Task: estimate the GGA-PBEsol result for Sc2In3AlN6 (Pm) (+2% uniaxial strain along [100], other dimensions held).
Answer: total energy per atom referenced to zero strain 4.717 meV per atom and σ (uniaxial, tension positive) 6.751 GPa

Task: estimate the PET-OMAD-S (machine-learned potential) result for P2TeO8 (Pnnm) (+4.5% biaxial strain in the (001) plane).
Answer: total energy per atom referenced to zero strain 10.15 meV per atom and average of the two in-plane principal stresses (tension taken as positive) 2.832 GPa

Q: What does r²SCAN give for Si3GeN4SeO (P1) (+1.5% biaxial strain in the (100) plane, other dimensions held)?
A: The total energy per atom referenced to zero strain is 6.503 meV per atom and the average of the two in-plane principal stresses (tension taken as positive) is 5.221 GPa.

Task: estimate the PET-OMAD-S+D3(BJ) (machine-learned potential) result for Mg2Cd2SeTe3 (#42) (+2.4% biaxial strain in the (001) plane).
Answer: total energy per atom referenced to zero strain 3.347 meV per atom and average of the two in-plane principal stresses (tension taken as positive) 0.741 GPa

Q: What does RPBE give for FeIr3Sn4 (#146) (+2.4% biaxial strain in the (0001) plane, other dimensions held) (remark: not the ground state; doubtful: it includes the strain energy of another functional's geometry)?
A: The total energy per atom referenced to zero strain is -41.97 meV per atom.

Task: estimate the PBE+D4 result for a two-dimensional structure of antimony(III) telluride (Sb2Te3) (-2% biaxial strain in its plane).
Answer: total energy per atom referenced to zero strain 6.590 meV per atom and avg. in-plane σ_2D (tension > 0) -1.736 N/m

Q: What does PET-OMat-S+D3(BJ) (machine-learned potential) give for Si3As3N (#176) (-1.5% biaxial strain in the (0001) plane)?
A: The total energy per atom referenced to zero strain is 2.055 meV per atom and the average of the two in-plane principal stresses (tension taken as positive) is -1.041 GPa.

Q: What does GGA-PBEsol give for CaMg2As2 (#164) (+1.6% biaxial strain in the (0001) plane, other dimensions held)?
A: The total energy per atom referenced to zero strain is 4.933 meV per atom and the average of the two in-plane principal stresses (tension taken as positive) is 2.122 GPa.

Task: estimate the LDA result for zinc-blende boron phosphide (#216) (-4.5% uniaxial strain along [111]).
Answer: total energy per atom referenced to zero strain 32.56 meV per atom and σ (uniaxial, tension positive) -20.98 GPa

Task: estimate the PET-OMat-S (machine-learned potential) result for FePtGe2 (P21) (+2.4% biaxial strain in the (001) plane).
Answer: total energy per atom referenced to zero strain 3.644 meV per atom and average of the two in-plane principal stresses (tension taken as positive) 1.403 GPa

Task: estimate the GGA-PBE result for GeSi2N4 (#11) (+1.6% biaxial strain in the (001) plane) (remark: doubtful).
Answer: total energy per atom referenced to zero strain 6.944 meV per atom

Task: estimate the optB88-vdW result for titanium dioxide (TiO2) (#180) (-2% biaxial strain in the (10-10) plane).
Answer: total energy per atom referenced to zero strain 4.109 meV per atom and average of the two in-plane principal stresses (tension taken as positive) -1.612 GPa

Q: What does GGA-PBEsol give for Sc4AlN5 (#166) (-2.4% uniaxial strain along [0001])?
A: The total energy per atom referenced to zero strain is 8.354 meV per atom and the σ (uniaxial, tension positive) is -10.20 GPa.

Q: What does LDA give for Zn3InAlO6 (R3m) (+1% biaxial strain in the (0001) plane)?
A: The total energy per atom referenced to zero strain is 1.894 meV per atom and the average of the two in-plane principal stresses (tension taken as positive) is 2.668 GPa.

Task: estimate the PET-MAD-S 1.6 (machine-learned potential) result for Sr3ZrHf2O9 (#123) (+3% biaxial strain in the (001) plane, other dimensions held).
Answer: total energy per atom referenced to zero strain 30.38 meV per atom and average of the two in-plane principal stresses (tension taken as positive) 10.79 GPa

Task: estimate the PET-MAD-S 1.6 (machine-learned potential) result for Hf2ZrTiSi4 (#6) (+1.5% biaxial strain in the (001) plane).
Answer: total energy per atom referenced to zero strain 5.846 meV per atom and average of the two in-plane principal stresses (tension taken as positive) 3.678 GPa

Q: What does PET-OMat-S+D3(BJ) (machine-learned potential) give for alpha-Ga4GeO8 (C2/m) (+2.25% shear strain between [010] and [001])?
A: The total energy per atom referenced to zero strain is 1.485 meV per atom and the shear stress is 1.889 GPa.

Task: estimate the rev-vdW-DF2 result for zirconium tetraiodide (ZrI4) (#215) (-2% biaxial strain in the (001) plane).
Answer: total energy per atom referenced to zero strain 1.675 meV per atom and average of the two in-plane principal stresses (tension taken as positive) -0.298 GPa

Task: estimate the PET-OMat-S (machine-learned potential) result for BeO (F-43m) (+1.6% biaxial strain in the (111) plane).
Answer: total energy per atom referenced to zero strain 5.806 meV per atom and average of the two in-plane principal stresses (tension taken as positive) 7.875 GPa

Task: estimate the GGA-PBE result for SnGeO4 (#14) (-0.75% biaxial strain in the (100) plane).
Answer: total energy per atom referenced to zero strain 1.384 meV per atom and average of the two in-plane principal stresses (tension taken as positive) -2.325 GPa

Task: estimate the PBE+D3 result for CsPbBr2I (#123) (+1.6% biaxial strain in the (100) plane, other dimensions held) (remark: doubtful).
Answer: total energy per atom referenced to zero strain 3.683 meV per atom

Task: estimate the PET-OMAD-S (machine-learned potential) result for InGaO3 (#8) (-1.5% uniaxial strain along [010]).
Answer: total energy per atom referenced to zero strain 1.913 meV per atom and σ (uniaxial, tension positive) -3.385 GPa

Q: What does MACE-MPA-0 (machine-learned potential) give for MgHgSeTe (#160) (-1.5% uniaxial strain along [1-100])?
A: The total energy per atom referenced to zero strain is 0.922 meV per atom and the σ (uniaxial, tension positive) is -0.602 GPa.

Task: estimate the CHGNet 0.3.0 (machine-learned potential) result for 2H delafossite silver aluminate (+1.5% biaxial strain in the (0001) plane, other dimensions held).
Answer: total energy per atom referenced to zero strain 4.364 meV per atom and average of the two in-plane principal stresses (tension taken as positive) 4.173 GPa